Simulation summary

- HfZrTi2O8 [P2]: PBE frequency of the highest optical mode at Γ in the computed cell 776.0 cm^-1, ZrTiO4–HfTiO4 mixing energy (Pnc2 endmembers as reference) 0.415 meV/atom
- AgAlTe2 (silver aluminium telluride) [P3m1, No. 156]: PBEsol formation enthalpy -0.18 eV atom⁻¹
- Pb5S4Se [Immm, No. 71]: PBE (remark: without LO-TO splitting) highest-frequency Γ mode without LO–TO splitting 217 cm^-1
- Si5C [P-6m2, No. 187], neutral V_Si (site 4 of 5), supercell of 36 atoms, under silicon-rich conditions: PET-OMat-S (machine-learned potential) E_form 1.85 eV
- HgLiTe(100) surface [Pnma, No. 62], d_slab = 15.7 Å: PBEsol (remark: doubtful: the cells may differ in a second way, such as a distortion that only some of them made, so their differences needn't come from the stated change) work function φ 4.84 eV
- Ga3PSb2(100) surface [Imm2, No. 44], d_slab = 4.2 Å: LDA valence band maximum below the vacuum level 5.14 eV
- Mg3F2Br4 [I4/mmm, No. 139], I_Br, 1/16 substitution: LDA (remark: doubtful: it includes the strain energy of another functional's geometry) substitutional energy 0.69 eV
- TiSi2O6 [C2, No. 5]: HSE06 calculated band gap 5.87 eV